* reaction Ni(Cp)* + O* → Ni(cyclo[CCHCHCHCH])* + OH* on Ni(111): harmonic transition-state theory on optB88-vdW//rev-vdW-DF2 (remark: the same calculation in rev-vdW-DF2 missed its lab check on barriers; an adsorbate's ring lies on the surface, and has nearly left its metal) log₁₀(k_−1/s⁻¹), reverse step, per site with θ = 1 for each reacting adsorbate, T = 300 °C 3.6